rearranged form of hydroxylated hexagonal La2O3(0001), with OH, after adsorbing 5.0 HCl per nm², removal of one surface atom as H2O(g), 1.20 nm² cell | rev-vdW-DF2//r2SCAN+rVV10 (remark: not checked against measurements; a rebuilt layer, which a real surface needn't reach; an upper bound) | ΔE$_{removal}$ at the most favorable site found, with any ligands drawn from the surface 1.10 eV